DFT results

We ran HSE06 with spin-orbit coupling where it matters, averaged at 300 K, over all directions on trigonal BiF₂I in P3̄m1, trigonal and found that its ⟨m_h*⟩ (HSE06) is 0.92 mₑ. We ran DFT-HSE06 on rhombohedral ordered BaTe₀.₅S₀.₅ in R3̄m, rhombohedral and found that its calculated smallest direct band-gap energy E_g,dir is 2.70 eV and its calculated E_gap with SO coupling is 2.08 eV. We ran r2SCAN+U on La2MoO6 in C2/c and found that its shear modulus of elasticity is 48 GPa and its Young's modulus E is 123 GPa. We ran DFT-HSE06 on CsYTa2O7 in Pmc21 and found that its net spin moment is 0.0 μ_B/atom. When tetragonal Cu₃NiReTi₃ in P4mm, tetragonal is calculated with DFT-r2SCAN, the signed spin polarisation of the current (majority +, minority −) is 0.00 %, the smallest principal value of the plasma frequency tensor is 2.67 eV, the plasma frequency maximized over polarization directions is 3.34 eV, the product of bulk resistivity and electron mean free path is 18.6 10⁻¹⁶ Ω m², the product of bulk resistivity and mean free path along the most favourable axis is 16.3 10⁻¹⁶ Ω m² and the resistivity–mean free path product along the least favorable axis is 26.2 10⁻¹⁶ Ω m². We ran DFT-r2SCAN on a tetragonal Hf₂Os₁₀Sc₅Ta₃(105) slab in I4/mmm, tetragonal and found that its γ_surf is 3.1 J m-2. When the (01-18) surface of Th2SiC in R-3m is calculated with r2SCAN+rVV10, the E_vac − E_F is 2.9 eV. When CdInO2 in R-3m is calculated with DFT-r2SCAN, the formation enthalpy is -1.2 eV per atom.